CrVS4 (space group P-6m2) ((0001)-plane biaxial strain: -0.75%) was studied in LDA (remark: doubtful), where its V/N equals 15 Å^3/atom.
CPb3 (space group P-4m2) ((001)-plane biaxial strain: +1%) was studied in PBEsol (remark: doubtful), where its strain energy equals 0.994 meV/atom.
PbSi5C3Ge3 (space group P3m1) (uniaxial strain ε = +1.5% along [1-100]) was studied in GFN1-xTB (tight binding), where its V/N equals 18 Å^3/atom.
Within LDA, ZnN2H4S (space group P2_1) (remark: doubtful: it includes the strain energy of another functional's geometry) is found to have a heat of formation of -0.5 eV atom⁻¹.